Computed values

Q: What does GGA-PBE give for Ca3PbF8 in Cmmm (+3% biaxial strain in the (001) plane)?
A: The longest center-to-vertex distance in the Pb coordination polyhedron is 2.593 Å and the lattice strain Δd/d<sub>0</sub> of the (001) planes is -2.840 %.